First-principles data

defect pyrochlore BaSnO₃, stress-free by HSE06 on r2SCAN+rVV10 geometries (remark: not checked against measurements; the defect-pyrochlore cell's phonons weren't tested) → energy relative to perovskite 1284.7 meV per formula unit
the reaction Ta((CH3)3CNH)(NH)* → Ta(NH)* + (CH3)3CNH* on N-terminated ε-TaN(10-11) by harmonic transition-state theory on optB88-vdW//rev-vdW-DF2 (remark: the same calculation in rev-vdW-DF2 missed its lab check on barriers) → log10 of the forward rate constant in s⁻¹ at 200 °C 5.1, log10 of the forward rate constant in s⁻¹ at 300 °C 6.4, log10 of the forward rate constant in s⁻¹ at 400 °C 7.4, log10 of the reverse rate constant in s⁻¹ at 300 °C, per site at unit coverages 6.6